First-principles data

Formula, Symmetry, Case, Functional, Calculated E_gap [eV]
ZnCdS2, P4/mmm, superlattice with 3/3 periodicity, r²SCAN, 0.16